Calculated properties

Compound & Symmetry & Theory & Result \\
\hline
monoclinic MgCd$_2$Te$_3$ & Cc & HSE06 & birefringence at 248 nm from the HSE06 band structure 0.142; HSE06 refractive index at 248 nm 3.22 \\
monoclinic ordered Sc$_{0.25}$Ga$_{0.75}$N & Cm & evGW0 & calculated VBM–CBM gap 3.65 eV \\
monoclinic ZrCo$_3$Si$_2$ & C2/m & r2SCAN+rVV10 & volume per atom 12.7 Å^3/atom \\
cubic perovskite SrCrO$_3$ & - & r2SCAN+DMFT at 600 K, paramagnetic, with an assumed rate for phonons & DMFT-calculated specific electrical resistance at 600 K 250 μΩ cm \\